First-principles data

PBEsol+DMFT predicts that GaPdSc (space group Pnma) has a largest lasting magnetic moment of any d shell in the paramagnetic regime of 0.000 μ_B, a largest instantaneous d-electron local moment of 0.772 μ_B and a mass enhancement m*/m of 1.006.
PBEsol+DMFT gives NiPt2Fe (space group P4/mmm) a largest lasting magnetic moment of any d shell in the paramagnetic regime of 2.817 μ_B and a largest instantaneous d-electron local moment of 2.981 μ_B.
PBEsol+DMFT predicts that MnPd3 (space group P63/mmc) has a largest lasting magnetic moment of any d shell in the paramagnetic regime of 4.112 μ_B and a largest instantaneous d-electron local moment of 4.190 μ_B.
PBEsol+DMFT gives a (010) film of Sr2FeTaO6 (about 11 Å thick) (remark: not the ground state) a largest lasting magnetic moment of any d shell in the paramagnetic regime of 4.695 μ_B and a largest instantaneous d-electron local moment of 4.724 μ_B.